Computed values

B2GP-PLYP-D3(BJ)//ωB97X-D3(BJ) gives the O₂CH-loss channel giving rearranged [Zn(O₂CH)]⁻ in gas-phase DEA to Zn(O₂CH)₂ (remark: not checked against measurements) a 0 K thermochemical limit for the reaction of 2.67 eV. r2SCAN+rVV10 gives the reaction Al-O + HF → Al-F + H-O of one molecule with one Al-O bond in amorphous Zr2Al2O7 (at one 1.74 Å bond picked for a low transition state, with the attacked Al bonded to 4 O, and the leaving O to 2 Al and 1 Zr at angles of 115° and 129° to the bond, before the molecule comes) (remark: a learned potential made the glass) a Bader charge on the attacked Al atom of 2.48 e and a Bader charge on the leaving O atom of -1.58 e. r2SCAN+rVV10 predicts that the etch step (*O)3Ge(OH) + HF(g) + H2O(g) → (*O)3GeF + H2O(g) + H2O(g) (HF replacing OH, with H2O as the proton's relay; Ge in place of the reacting Si atom) on α-cristobalite SiO₂(101) slab terminated by 4.9 single Si–OH groups per nm² of surface (1.63 nm² cell) has a HOMO level of the slab before the etch step (E_vac = 0) of -8.34 eV, an energy of the lowest unoccupied state of the initial slab, referenced to vacuum of -1.97 eV, a slab HOMO energy vs. vacuum after reaction, with any gas-phase product removed of -8.27 eV and an E_LUMO − E_vac of the slab (after the step, any gaseous product desorbed) of -1.98 eV. transition-state theory on optB88-vdW//r2SCAN+rVV10 predicts that dichlorobis(cyclopentadienyl)hafnium adsorbed on a full inhibitor layer of aniline (bound by aniline → C6H6N* + ½ H2; 5.4 per nm²) on Cu(111) (clean surface) (1.48 nm² cell) (remark: not checked against measurements; with estimated vibrations) has a log10 of the molecular desorption rate constant in s⁻¹ at 150 °C of 11.7 and a log10 of the molecular desorption rate constant in s⁻¹ at 250 °C of 12.8. RPBE//r2SCAN+rVV10 gives the reaction La(acac)3* + 3 H* (on O) → La vacancy holding 3 H + La(acac)3(g) at a top La atom (originally bonded to 6 O) on clean h-La₂O₃(0001) (1.20 nm² cell) (remark: not checked against measurements; a state may be metastable; crowded by its periodic images) a desorption energy of the etching product of -1.04 eV. r2SCAN+rVV10 predicts that adsorbed In cluster of size n = 6 on W(110) (lowest form found, unreacted with the surface) (remark: this method missed its lab check; a larger cell may hold a lower, longer shape) has an energy released per atom when isolated adatoms aggregate into the cluster (positive if exothermic) of 0.26 eV, a single-atom removal energy, referenced to an isolated adatom on the surface of 0.40 eV, a mean adsorption energy per atom relative to free atoms (positive = exothermic) of 3.61 eV, a reaction energy for dissociation into adsorbed fragments of 4 and 2 atoms of 0.49 eV and a reaction energy for dissociation into adsorbed fragments of 3 and 3 atoms of 0.60 eV. RPBE//rev-vdW-DF2 gives ScI₃ on a ScSi(010) surface terminated by both Sc and Si atoms (indexed with c < a < b) (remark: the same calculation in rev-vdW-DF2 missed its lab check) a ΔE_ads (negative for stable adsorption) of -2.90 eV and a formation energy E_f with respect to solid scandium and gaseous HI and H₂ of -7.02 eV. TASK on r2SCAN geometries gives 4H-SiC (P63mc) doped with antimony to 1.3×10²¹ cm⁻³ (2.78% of the silicon sites) (periodic array of neutral dopants, site beside 4 C (quasi-cubic), at the undoped r2SCAN lattice, site symmetry 3m, no spin-orbit coupling) (remark: the same calculation in HSE06 missed its lab check; another form is close in energy, and other methods may prefer it) an optical effective mass of the undoped host in the rigid-band approximation at the same electron concentration of 0.428 mₑ and a rigid-band unscreened plasma energy of the pristine host at equal electron density of 2.08 eV.